DFT results

At the HSE level, Cd₄ZnSSe₄ (Imm2) shows an a-axis length of 4.221 Å, a cell parameter along the b axis of 4.240 Å, a lattice parameter c of 30.18 Å, a mass density of 5.307 g/cm3, an average nearest-neighbour interatomic distance of 2.578 Å and a shortest bond length from Cd to its first coordination sphere of 2.563 Å.
According to GGA-PBEsol, In₂Ca₃O₆ (I4/mmm) (external pressure of 6 GPa) has a lowest q = 0 optical phonon frequency ν_opt (minus sign if imaginary) of -164.6 cm-1, a one-third of the trace of the high-frequency dielectric tensor of 4.292 and a long-wavelength refractive index n∞ averaged over polarisation directions of 2.072.
At the SCAN+rVV10 level, Hf3ZrSn2 (P-4m2) shows a DOS within ~0.2 eV of EF of 0.624 states/eV per atom.
At the r²SCAN level, CsBrF6 (R-3m) shows a static dielectric constant of 6.1.